NaPF4 [Cmcm], cell parameters taken from NaBF4 / PBE+D3(BJ) / CBM effective mass: 1.39 m_e
Ga4InBN6 [P3m1] / DFT (PBEsol) / CBM effective mass: 0.20 m_e
cadmium mercury zinc telluride (Cd3HgZnTe5) [Cm] / DFT (PBE) / CBM effective mass: 0.05 m_e
barium aluminum zirconium oxide (BaAl2ZrO6) [I-42m] / DFT (PBEsol) / CBM effective mass: 2.14 m_e